KSn in I4₁/acd, No. 142, temperature: 600, doping: 19
functional: r2SCAN's bands with HSE06's correction to the gap (with spin-orbit coupling)
calculated band gap with spin-orbit coupling, negative for an overlap: 1.19 eV